ScFeRh<sub>2</sub> (Fm-3m) by r2SCAN -> bulk modulus K 176 GPa
Li<sub>2</sub>CuO<sub>2</sub> (Immm) by r2SCAN+U+rVV10 -> bulk modulus K 103 GPa
NaGaGeO4 (R3) by r2SCAN -> bulk modulus K 65 GPa
Li<sub>4</sub>Mg<sub>2</sub>SiTe<sub>2</sub> (P-3m1) by r2SCAN -> bulk modulus K 36 GPa
K<sub>3</sub>NaSn<sub>4</sub>O<sub>6</sub> (R3) by r2SCAN+rVV10 -> bulk modulus K 28 GPa
Zn<sub>4</sub>B<sub>6</sub>O<sub>12</sub>S (I-43m) by r2SCAN -> bulk modulus K 192 GPa
Li<sub>2</sub>ZrN<sub>2</sub> (P-3m1) by r2SCAN -> bulk modulus K 143 GPa
Pb<sub>5</sub>Tc<sub>2</sub>O<sub>12</sub> (C2/c) by r2SCAN -> bulk modulus K 10 GPa
Bi2NiO4 (P21/c) by r2SCAN+rVV10 -> bulk modulus K 56 GPa
Sb<sub>2</sub>TeSe<sub>2</sub> (P-3c1) by r2SCAN+D4 -> bulk modulus K 26 GPa
Ba<sub>3</sub>Sc<sub>2</sub>O<sub>5</sub>I<sub>2</sub> (I4/mmm) by r2SCAN -> bulk modulus K 32 GPa
Cs<sub>2</sub>PbHf<sub>2</sub>O<sub>6</sub> (P2<sub>1</sub>) by r2SCAN -> bulk modulus K 60 GPa